compound & symmetry & case & measured & functional & remark & result \\
\hline
Ag2Al2TeS3 & C2 & - & - & HSE06 & - & computed direct gap E_g^dir 2.64 eV; computed E_gap with SO coupling 2.53 eV \\
BaRhBi2 & Cmcm, no. 63 & - & - & r²SCAN+rVV10 & - & formation energy per atom -0.7 eV/atom \\
Sr3In2O6 & I4/mmm & - & - & HSE06 & - & computed energy band gap 2.2 eV \\
ZrSn2S4 & Pbam, no. 55 & - & - & HSE06 & - & computed energy band gap 1.5 eV \\
Ga3Al(NO2)4(NO3)16 & I-4 & no spin & - & HSE06+D3 & - & atomic volume 13 Å^3/atom \\
Sc4C3 (100) surface & I-43d, no. 220 & - & - & r2SCAN & - & surface energy γ 1.9 J/m^2 \\
BiO2 & C2/c, no. 15 & - & - & HSE06+D3 & - & formation energy per atom -1.0 eV/atom \\
BaZnO2 & Cmcm, no. 63 & - & - & HSE06 & - & computed direct gap E_g^dir 3.86 eV; computed E_gap with SO coupling 3.86 eV \\
TcAl2 & Immm, no. 71 & - & - & r2SCAN & - & mass density 5.89 g/cm3; energy relative to the most stable decomposition products 67 meV/atom; cohesive energy of the solid 4.94 eV/atom; DOS(E_F) 0.57 per eV per atom \\
ZnC4H2O4·2H2O & P21/c, no. 14 & - & - & r²SCAN+rVV10 & - & E_exfol 39.64 meV/Å² \\
CaZrBi (001) surface & P4/nmm, no. 129 & - & - & r²SCAN+rVV10 & - & surface energy γ 0.5 J/m^2 \\
Ta4MoFe (110) surface & P4/mmm, no. 123 & - & - & r2SCAN & - & DFT-r2SCAN adsorption energy of atomic hydrogen -0.97 eV; DFT-r2SCAN adsorption energy of atomic nitrogen -3.24 eV; r2SCAN-calculated ΔΔE_ads(H − N) 2.27 eV \\
Ba2InNbO6 (100) surface & Fm-3m, no. 225 & - & - & r2SCAN & - & adsorption energy E_ads of NH3 on a surface metal or metalloid cation -0.93 eV \\
AgCrSe2 (10-14) surface & R3m, no. 160 & - & - & r2SCAN & may be polar & surface energy γ 0.5 J/m^2 \\
ScNb2Si2 & P4/mbm & - & - & r2SCAN & - & elastic shear modulus 122 GPa; E-modulus 294 GPa \\
Y24Al7IrO48 & P1 & - & - & r2SCAN & the magnetic order is undecided & max. atomic moment 0.69 μ_B; magnetic polarization J 0.02 T; energetic preference for ferromagnetism over the lowest-lying alternative ordering 0.0 meV per magnetic atom \\
half-Heusler LiZnAs & F-43m, no. 216 & - & band gap 1.5 eV (direct), density 4.58 g/cm³ (zincblende) & HSE06 & - & computed direct gap E_g^dir 1.51 eV; mass density 4.68 g/cm3; energy relative to the most stable decomposition products -118 meV/atom \\
Ca2PF & P3m1 & - & - & r2SCAN & - & mass density 2.26 g/cm3; cohesive energy of the solid 4.38 eV/atom \\
Ca2PtO4 (110) surface & Cmmm, no. 65 & - & - & r2SCAN & - & surface energy γ 1.1 J/m^2 \\
BiScO4 & P2/c, no. 13 & - & - & r2SCAN & - & elastic shear modulus 69 GPa; E-modulus 179 GPa \\
Nb2SeF14 (010) surface & P21/c, no. 14 & - & - & r²SCAN+rVV10 & - & surface energy γ 0.1 J/m^2 \\
Nb3B2 & P4/mbm & (301) surface & Nb3B2 (P4/mbm): work function 3.3 eV (thermionic emission) & r2SCAN & - & work function φ 4.0 eV \\
NaAg15Ga16Se24S8 (112) surface & P1, no. 1 & - & - & r2SCAN & - & surface energy γ 0.5 J/m^2 \\
Sc2ZrTe4 & C2/m, no. 12 & - & - & a learned potential, on slabs that it relaxed and DFT didn't & - & average surface energy of the equilibrium crystal shape from slabs relaxed with a machine-learned potential rather than DFT 0.57 J/m^2; surface area share of the dominant form in the equilibrium morphology (slabs relaxed by ML potential, not DFT) 48 %; flatness of the Wulff construction from slabs optimized with a machine-learned interatomic potential and not with DFT 1.773; elongation of the Wulff construction from slabs optimized with a machine learning interatomic potential but not with DFT 1.07; sphericity of the equilibrium crystal shape from slabs relaxed with a machine-learning potential rather than DFT 0.81 \\
Sm10Sb3Te3 & P-62m, no. 189 & - & - & r²SCAN+rVV10 & - & contribution of {0001} to the surface area of the equilibrium crystal shape (ECS) 4.8 % \\
Pd2Te (210) surface & Pnma, no. 62 & - & - & r2SCAN & on (210), next to Pd & dissociation barrier of adsorbed H2S (r2SCAN) 0.67 eV; dissociative adsorption barrier of gas-phase H2S (r2SCAN) 0.30 eV; DFT-r2SCAN energy of side-by-side H2S dissociation products 0.07 eV; DFT-r2SCAN transition-state energy for bond cleavage in H2S 0.296 eV \\
MgSc2O4 & Fd-3m, no. 227 & - & - & r²SCAN0 & - & formation energy per atom -3.6 eV/atom \\
K2CuP4O12 & P21/c & - & - & r2SCAN & - & weighted surface energy of the Wulff shape 0.26 J/m^2; dominant facet family's share of the equilibrium crystal shape (ECS) area 59 %; Wulff shape flatness 2.59; elongation of the equilibrium morphology 1.21; sphericity (Wulff construction) 0.72; formation energy E_f of 5 nm NPs -2.159 eV/atom \\
B82-Zr2Al & P63/mmc & (21-30) surface & - & r²SCAN+rVV10 & - & surface energy γ 2.1 J/m^2 \\
Zn2In2O5 (11-20) surface & R3m, no. 160 & - & - & r2SCAN & - & IP 5.9 eV \\
Rb2TeCl4 & I4/mmm, no. 139 & - & - & an optimally tuned hybrid with spin-orbit coupling & - & computed energy band gap 4.8 eV \\
Sr3PbI8 & P-1 & - & - & r2SCAN & - & elastic shear modulus 9 GPa; E-modulus 23 GPa \\